Calculated properties

compound, space group, case, method, remark, result, lab value
SrBe2F6, Fmm2, -, HSE, -, calculated band gap 9.54 eV, -
UKO₃, Pm-3m, -, r²SCAN, -, bulk modulus 145 GPa, -
Na10Pt3Au7, R-3m, -, r²SCAN, -, volume 20.3 Å³/atom, -
VNaRb₂I₆, C2/m, -, r2SCAN+rVV10, the magnetic order is undecided, net magnetic moment 0.00 μB/atom, -
VNbB, Cmcm, -, r²SCAN, -, formation energy -0.55 eV/atom, -
ZnLuPSe, P6₃mc, -, r2SCAN+rVV10, -, volume 21.5 Å³/atom, -
Li5Fe3O8, F222, -, r2SCAN+U, -, volume 8.7 Å³/atom, -
Tl₂Se, P-3m1, -, vdW-DF-cx, -, density 8.65 g/cm³; energy above competing phases 14 meV/atom; states at Fermi level 0.05 per eV per atom, "Tl2Se (tetragonal, P4/n): density = 9.05 g/cm³"
Nb3SeI7, P3m1, -, r2SCAN+rVV10, -, density 6.03 g/cm³; energy above competing phases -32 meV/atom; cohesive energy 3.76 eV/atom, -
LiMnTaO4, Imma, -, r2SCAN+U, -, lesser of the donor's d share of the valence edge and the acceptor's d share of the conduction edge 44 %, -
ZnMoN2, P63/mmc, -, r²SCAN, -, density 8.05 g/cm³; cohesive energy 4.59 eV/atom, -
Cs2KAuF6, P4/m, -, HSE, -, calculated least direct gap 2.58 eV, -
Mn2NiCuSb2, P-4m2, -, GGA-PBE, -, formation energy -0.03 eV/atom, -
thortveitite-type Cr₂P₂O₇, -, -, r2SCAN+U, -, density 3.57 g/cm³; energy above competing phases 45 meV/atom, -
NbFeMn₂O₆, R3, element: Li, r2SCAN+U, -, largest strain on filling it with Li 4.5 %; mean voltage of filling it with Li 1.66 V; capacity on filling it with Li 74 mAh/g, -
Cs3Zn8Sb4As4, P4/mmm, -, r2SCAN+rVV10, -, net magnetic moment 0.00 μB/atom, -